Computed values

[r2SCAN+rVV10] Pnma Ca₂Sn (001)/I4₁/amd TiO₂ (101): ideal work of separation (W_sep) = 1.43 J/m2, minimum interfacial distance = 2.18 Å, interfacial dipole energy = -2.37 eV
[r2SCAN+rVV10] Fd-3m PrPt2(100) on P4/nmm BaHCl(001) (remark: this method failed a lab check: work of separation): ideal work of separation (W_sep) = 0.60 J/m2